Crystal; Space group; Theory; Formation energy per atom [eV per atom]
ZrAs2 (zirconium diarsenide); Pnma; r2SCAN; -0.96
ordered Cs0.5K0.5TcN2; I-4; r2SCAN; -0.30